{"compound": "Na₂ZnO₂", "space_group": "No. 72", "method": "r2SCAN", "conduction-band effective mass [m0]": 0.32}
{"compound": "TaIrCoAl", "space_group": "P4mm", "method": "SevenNet-0 (machine-learned potential)", "formation energy from the elements [eV/atom]": -0.64}
{"compound": "Co₂PtSi₆", "space_group": "No. 71", "system": "(100) biaxial strain, ε = -2.25%", "method": "PBE", "density of electronic states g(E) within roughly 0.2 eV on either side of the Fermi level [states/eV per atom]": 0.278}
{"compound": "TaNbO₅", "space_group": "No. 26", "method": "PET-OMat-S (machine-learned potential)", "mean atomic volume [Å^3/atom]": 18.2}
{"compound": "TiSiC₂", "space_group": "No. 186", "method": "PBEsol", "a-axis length [angstrom]": 3.222, "c-axis lattice parameter [angstrom]": 10.29, "density ρ [g/cm^3]": 3.591, "mean nearest-neighbor separation [angstrom]": 1.913, "shortest Ti–neighbor distance in the first coordination shell [angstrom]": 1.967, "longest Ti bond length in the first coordination shell [angstrom]": 2.104}
{"compound": "scandium chromite (ScCrO₃)", "space_group": "No. 99", "system": "3 GPa", "method": "MACE-MPA-0 (machine-learned potential)", "mean atomic volume [Å^3/atom]": 12.0}
{"compound": "wurtzite aluminum arsenide", "space_group": "No. 186", "system": "cell parameters taken from GaAs", "method": "PBEsol", "lowest zone-center optical phonon frequency (negative if imaginary) [cm-1]": 66.02}
{"compound": "Ag₃Ni₃Sn₂", "space_group": "No. 25", "method": "LDA (VWN)", "computed bandgap [eV]": 0.00}
{"compound": "TaHfC₂", "space_group": "No. 187", "method": "WC", "density of electronic states g(E) within roughly 0.2 eV on either side of the Fermi level [states/eV per atom]": 0.285, "average vF [10⁵ m/s]": 6.097}
{"compound": "AlB₂P₃", "space_group": "No. 156", "system": "uniaxially strained by +0.5% along [0001]", "method": "PBE", "mean strain normal to the load axis [%]": -0.091}
{"compound": "MoWS4", "space_group": "P-6m2", "system": "-1% biaxial strain in the (0001) plane", "method": "GFN1-xTB (tight binding)", "remark": "doubtful: it relaxed to a cell whose proportions differ from the given one's by over 8%", "E_strain [meV per atom]": 2.367, "mean biaxial stress (tension positive) [GPa]": -2.226}
{"compound": "ordered PtMoSe₂.₅Te₁.₅", "space_group": "No. 156", "method": "optB88-vdW", "remark": "doubtful: it includes the strain energy of another functional's geometry", "formation energy from the elements [eV/atom]": -0.13}
{"compound": "NiAs-type RhBi", "method": "PBEsol", "density of electronic states g(E) within roughly 0.2 eV on either side of the Fermi level [states/eV per atom]": 0.612, "average vF [10⁵ m/s]": 6.320, "direction-averaged Drude plasma frequency [eV]": 6.281, "in-plane Drude plasma frequency [eV]": 6.629, "Drude plasma energy ħω_p along the c axis [eV]": 5.519, "direction-averaged ρλ [10⁻¹⁶ Ω m²]": 9.203}
{"compound": "ordered In₀.₂₅Ga₀.₇₅Te", "space_group": "No. 156", "method": "PBE+D4", "mean atomic volume [Å^3/atom]": 30.8}
{"compound": "AlScTa2O8", "space_group": "P2", "method": "PBE", "directionally averaged hole effective mass (harmonic mean) [m0]": 1.944}
{"compound": "Fe₃Ni₄Hg", "space_group": "No. 47", "method": "vdW-DF-cx", "remark": "doubtful: it includes the strain energy of another functional's geometry", "formation energy from the elements [eV/atom]": 0.06}
{"compound": "ordered Mg₀.₃₇₅Zn₀.₆₂₅O", "space_group": "No. 6", "method": "LDA", "conduction-band effective mass [m0]": 0.24}
{"compound": "Sn₂ScTaO₆", "space_group": "No. 225", "method": "r2SCAN", "mean atomic volume [Å^3/atom]": 13.4}
{"compound": "ordered Ge₀.₇₅Si₀.₂₅", "space_group": "No. 115", "system": "uniaxially strained by +0.75% along [100]", "method": "GFN1-xTB (tight binding)", "lowest zone-center optical phonon frequency (negative if imaginary) [cm-1]": 70.51}
{"compound": "CaPbHfTiO6", "space_group": "P-421m", "method": "PBE", "directionally averaged hole effective mass (harmonic mean) [m0]": 1.474, "relative energy E_rel (reference: I-4 ordering) [meV per atom]": 0.954}
{"compound": "MgZn₂O₃", "space_group": "No. 156", "system": "P3m1 atomic arrangement with 33% mixed pairs", "method": "PBEsol", "formation energy from the elements [eV/atom]": -1.90}
{"compound": "ordered Sr₀.₅Ba₀.₅ZrO₃", "space_group": "No. 123", "system": "sheared by +4.5% between the [001] and [100] axes", "method": "PBEsol", "conduction-band effective mass [m0]": 0.48}
{"compound": "TeSe", "space_group": "No. 74", "method": "r2SCAN", "remark": "doubtful: it includes the strain energy of another functional's geometry", "relative energy E_rel (reference: P4/mmm ordering) [meV per atom]": 6.799}
{"compound": "La2VAlO6", "space_group": "P4/mmm", "method": "r2SCAN", "remark": "doubtful", "largest single-site spin moment (m_max) [μ_B]": 1.736}